{"formula": "VO2", "sg": "Pca21", "case": "kelvin: 600", "xc": "PBEsol+DMFT on the frontier bands at 600 K, paramagnetic", "paramagnetic gap from DMFT on the frontier bands [eV]": 0.9, "screened local moment along a single axis in paramagnetic frontier-band DMFT [μ_B]": 1, "instantaneous local moment √⟨m_z²⟩ from DMFT for the frontier bands [μ_B]": 1.01, "experimental value": "VO2 (phase not stated): band gap 0.6 eV (insulating phase)"}